## orthorhombic-I ZrO2 (space group Pbca)
DFT (r2SCAN) results
shear elastic modulus: 112 GPa
elastic modulus (E): 288 GPa
expt.: ZrO2 (baddeleyite, P21/c): shear modulus 97 GPa; ZrO2 (phase not stated): Young's modulus 190 GPa (298 K)